Computed values

ZnTe (F-43m) with Br on 6.25% of the Te sites (1.1×10²¹ cm⁻³), periodic array of neutral dopants, at the undoped r2SCAN+rVV10 lattice, no spin-orbit coupling by HSE06 on r2SCAN geometries (remark: this method missed its lab check; the band is ill-defined at some k-points; the Fermi level is uncertain; the sampled k-points may miss some valleys) -> Fermi level above the valence band edge 2.847 eV, rise of the absorption edge 0.648 eV
amorphous In-Ga-Zn oxide (In:Ga:Zn = 1:1:2), O atom (neighbours Ga at 1.86 Å (which has 4 O), Zn at 1.95 Å (4 O), Zn at 1.97 Å (4 O), Zn at 2.00 Å (4 O)), defect-free, quenched sample 7, 1 eV broadening, energy scale calibrated to ZnO's measured peak by r2SCAN with half a core hole (remark: not checked against measurements; a learned potential made the glass) -> peak cross-section of the O K-edge absorption (1st of 3 peaks) 1.15 Mb, peak cross-section of the O K-edge absorption (2nd of 3 peaks) 1.25 Mb, peak cross-section of the O K-edge absorption (3rd of 3 peaks) 0.60 Mb
diamond-cubic Ge (space group Fd-3m), vacancy of Ge next to interstitial O, net spin 0 μB at charge 0 and 1 μB at charge -1 by HSE06 hybrid DFT (remark: such barriers missed their lab check, and real ones can be far lower) -> Marcus capture barrier (electron capture at charge 0) 0.28 eV, Marcus capture barrier (hole capture at charge -1) 0.11 eV
a shorted capacitor of monoclinic (P21/c) Hf0.5Zr0.5O2 (001) between O-ended RuO2(100) electrodes, 8 cation planes thick, ordered alloy, clamped to the polar phase's lattice, twofold axis a along the polar phase's long axis, rutile RuO2 strained to fit the film, abrupt single-domain model by PBEsol on r2SCAN+rVV10 geometries (remark: not checked against measurements) -> out-of-plane electric field in the film (magnitude) 0.0 MV/cm
amorphous In-Ga-Zn-O (In:Ga:Zn = 1:3:2), Zn atom (bonded to 4 O; to 5 O without the defect; 2.74 Å from the defect) at interstitial H (charge -1; as a hydroxyl; nearest metals Ga at 2.3 Å, Zn at 2.4 Å, Zn at 2.7 Å, In at 2.8 Å and Ga at 2.8 Å) by r2SCAN meta-GGA (remark: not checked against measurements; a learned potential made the glass; metals trap two of the electrons, and in HSE06 such forms are almost never as stable as charge +1; includes a lasting rearrangement of the glass; without the cell's charged background, about 0.2 eV higher per unit of positive charge; with the core hole its sign may differ) -> initial-state Zn 1s binding-energy shift (relative to its element's mean in the defect-free film) 0.11 eV, initial-state Zn 1s binding-energy shift (relative to the same atom without the defect) 0.34 eV
the reaction cyclo[CCHCHCHCCHCHCH]* → CHCHCCHCHCHCCH* on Rh(100) by RPBE//rev-vdW-DF2 (remark: not checked against measurements) -> reaction energy (each species adsorbed separately) -1.23 eV
hafnium zirconate (space group Pc, No. 7), Al-Ga pair (Al<sub>Zr</sub>–Ga<sub>Hf</sub>), polar orthorhombic phase, Hf and Zr in alternate (001) planes, charge -1, spin 1/2, about C1 symmetry, nucleus: Zr with 7 O at 2.01 to 2.42 Å, 2.42 Å from the atom with the most spin by HSE06 hybrid DFT (remark: this charge is never the stable one; the isotropic part is numerically unsure by about 3 MHz; the isotropic part lacks core polarization) -> isotropic ⁹¹Zr hyperfine coupling a 6.85 MHz
reaction Si3H8* → SiH3SiHSiH3* + H* on Si-terminated tetragonal MoSi2(112) precovered with 3.6 (Cp) per nm², surface cell area 1.65 nm² by rev-vdW-DF2 (remark: this method missed its lab check on clean surfaces' barriers; the barrier may be too high, as the path starts above the reactants' lowest state; the layer rearranges into a higher form than its reference, and a lower one may exist; the search may have missed a lower arrangement of the layer; the clean surface's cell may differ in width) -> energy of the transition state less that on the clean surface, both relative to the gas 1.10 eV
the reaction Ir(EtCp)(cod)* + O* → Ir(cyclo[C(CHCH3)CHCHCHCH])(cod)* + OH* on Ir(211) precovered with 7.7 O per nm², 1.82 nm² cell, cod: 1,5-cyclooctadiene by r2SCAN+rVV10//rev-vdW-DF2 (remark: the same calculation in rev-vdW-DF2 missed its lab check on clean surfaces' barriers; the clean surface was searched harder than the layer; it binds differently on the clean surface; the clean surface's cell may differ in width) -> energy of the transition state less that on the clean surface, both relative to the gas 2.59 eV
amorphous Al<sub>2</sub>O<sub>3</sub> surface with 7.2 fluorine atoms per square nanometer, etch step HBr(g) → Br (on 1 Al) + H (on 1 O), with the surface's O-Al and O-Al parted (HBr splitting its H-Br bond, starting over Al and O), 1.11 nm² surface cell by r2SCAN+rVV10 (remark: one patch of a glass that a learned potential made; the surface is metastable, as it has a lower form; charges from the smooth valence density) -> total Bader charge of the atoms that came from the gas (at the transition state) -0.06 e
layered hexagonal (held flat) GaN with Li on 12.5% of the cation sites and Hf on 25% of the cation sites, stress-free, one quasi-random Ga30Hf12Li6N48 cell by DFT-LDA (remark: not checked against measurements) -> energy relative to the wurtzite phase 133.8 meV per formula unit
clean low-quartz SiO<sub>2</sub>(0001) terminated by siloxane bridges, band of the rock of CH3 bonded to N (mixed with the antisymmetric deformation of CH3 bonded to N; the highest in wavenumber of 4 such; one mode per cell) at the reacting site after the step SiMe3(NMe2) → SiMe3* + NMe2*, cell area 1.4 nm² by r2SCAN+rVV10 (remark: such values missed their lab check in r2SCAN+rVV10; the product may have lower forms) -> harmonic wavenumber 1307 cm-1, harmonic wavenumber with D in place of H 1232 cm-1
cobalt metal (space group P6<sub>3</sub>/mmc, No. 194), unsupported (11-20) film with a thickness of 1.84 nm, made, number of atomic layers: 15, T: 300 K, transport axis: [1-100] by RPBE on rescaled PBEsol geometries (remark: not checked against measurements; a lower magnetic state may have been missed) -> ballistic conductance per width 18.2 G₀/nm, ballistic conductance per cross-sectional area 0.749 ×10¹⁵ S/m², ratio to the bulk's ballistic conductance per area 0.723, ratio to the bulk's conductivity (at the same constant relaxation time) 0.737, share of the ballistic conductance in the majority spin channel 56 %
F_O in amorphous In-Ga-Zn-O (In:Ga:Zn = 3:2:1), O site, original bond lengths Ga–O 1.87 Å, Zn–O 2.04 and 2.09 Å, In–O 2.10 Å by HISS (remark: a learned potential made the glass; not checked against measurements; one site in one model; one of its charges may have a lower form; includes a lasting rearrangement of the glass) -> transition level below conduction band (+1/-1) -0.79 eV
bare AlN(10-10), band of the antisymmetric N-C stretch of CH3 bonded to N (one mode per cell) at the reacting site after the step SiMe3(NMe2) → SiMe3* + NMe2*, 0.9 nm² cell by rev-vdW-DF2 (remark: not checked against measurements; the product may have lower forms) -> infrared intensity (per cell, field normal to the surface) 0.2 km/mol
diamond (carbon), B-Mg pair (B<sub>C</sub>–Mg<sub>C</sub>), charge +1, spin 1, about C3v symmetry, nucleus: Mg with 1 B at 1.87 Å and 11 C at 1.92 to 2.57 Å, part of the defect, 1.92 Å from the atom with the most spin by DD-PBE0 on HSE06 geometries -> quadrupole coupling eQVzz/h of ²⁵Mg -0.92 MHz, net spin on the atom (in its Voronoi cell) 0.116 electrons